Computed values

Formula, Symmetry, System, Theory, Formation energy [eV]
rhombohedral AlZn2AgSc4, "R-3m, no. 166", "neutral vacancy on the Al sublattice (V_Al), supercell size: 32 atoms, reference: pure elements", r2SCAN meta-GGA, 1.99
trigonal Al2Ga4P5As, "P3m1, no. 156", "neutral vacancy on the Ga sublattice (V_Ga) (site 2 of 4), supercell size: 36 atoms, reference: pure elements", r2SCAN meta-GGA, 4.79